1. amorphous Si₃N₄, surface groups: 4.3 NH₂/nm² + 4.3 NH/nm², reaction N-H* + HfCl4 → N-HfCl3* + HCl at a full inhibitor layer of butanal (bound by butanal → C4H8O*; 0.9 per nm²), supercell area 1.16 nm², p_gas = 10 Pa: transition-state theory on rev-vdW-DF2//r²SCAN+rVV10 (remark: not checked against measurements; from a constrained structure, not a true saddle; its edge-sharing tetrahedra may be unusually reactive; one patch of a glass that a learned potential made; the slab has a lower form; with estimated vibrations) log10(net TOF / s⁻¹) at 150 °C, without competing reactions 4.0, log10(net TOF / s⁻¹) at 250 °C, without competing reactions 4.1, log10(net TOF / s⁻¹) at 350 °C, without competing reactions 4.1
2. amorphous SiO₂ with 4.1 OH per 100 Å² of surface, reaction O-H* + Hf(NEtMe)4 → O-Hf(NEtMe)3* + HNEtMe (Hf(NEtMe)4 = tetrakis(ethylmethylamido)hafnium) at a full inhibitor layer of butylphosphonic acid (bound by BuPO3H2 + OH* → PC4H10O3* + H2O; 3.4 per nm²), less one molecule per cell,, supercell area 1.45 nm², p_gas = 10 Pa: transition-state theory on optB88-vdW//r²SCAN+rVV10 (remark: not checked against measurements; an unconfirmed saddle; one patch of a glass that a learned potential made; the separated products may be too high; the slab has a lower form; with estimated vibrations) log10(net TOF / s⁻¹) at 150 °C, without competing reactions 2.7, log10(net TOF / s⁻¹) at 250 °C, without competing reactions 3.2, log10(net TOF / s⁻¹) at 350 °C, without competing reactions 1.5